r²SCAN run on GeO(SeO4) (C2/c) finished: elastic shear modulus = 49 GPa, Young's modulus = 124 GPa
r2SCAN+rVV10 run on Ba1 Fe1 K1 S4 (Pnma) finished: elastic shear modulus = 14 GPa, Young's modulus = 37 GPa